Simulation summary

Mg2SiO4 (Fd-3m), neutral O vacancy, 56-atom cell, from the pure elements by GGA-PBE -> defect formation energy 6.17 eV
hexagonal barium disilicide (P6/mmm, hexagonal), Ge_Si, 1 in 24 by GGA-PBEsol (remark: doubtful: the cells may differ in a second way, such as a distortion that only some of them made, so their differences needn't come from the stated change) -> density of states within about 0.4 eV of the Fermi level 0.513 states/eV per atom
monoclinic Ni₈PdPtCo₂ (Pm, monoclinic) by EAM (force field) -> bulk modulus 185 GPa
tetragonal CaGeN₂ (I4̄2d, tetragonal), Sb_Ge, 1 in 8 by MACE-MPA-0+D3(BJ) (machine-learned potential) -> substitution energy 1.66 eV